Simulation summary

Compound; Space group; Method; Result
strontium ruthenium phosphide (SrRu2P2); #139; r2SCAN+rVV10; net magnetic moment 0.00 μB per atom
RuReO4; P2/c; DFT-PBEsol; formation energy -1.34 eV per atom
CsMo2O2(PO4)(P2O7); #13; r2SCAN+U; "largest atomic moment 0.43 μB; magnetisation 0.00 T; lead of parallel spins over the best other order -5 meV per magnetic atom"
cesium manganese phosphide (CsMn4P3); #123; r2SCAN+rVV10; volume 21.0 Å³ per atom